Simulation summary

| formula | case | theory | remark | activation barrier from the adsorbed reactant [eV] |
|---|---|---|---|---|
| transfer of one O atom from adsorbed CH2C(CH2)CH2O to the Ru(10-11) surface to leave adsorbed trimethylenemethane (TMM) | tmm: trimethylenemethane | optB88-vdW//rev-vdW-DF2 | the same calculation in rev-vdW-DF2 missed its lab check | 0.58 |